Computed values

Within PBEsol, HfO2: polar orthorhombic HfO2 with 1 Sr and 2 H added, and 1 Hf and 1 O removed, in charge state +1, structure 7ec470 is found to have an E − E_start of -0.73 eV.
Within PBEsol, Si: silicon with 1 P and 2 Sb added, and 4 Si removed, in charge state +2, structure 98b0c7 is found to have an E − E_start of -0.33 eV.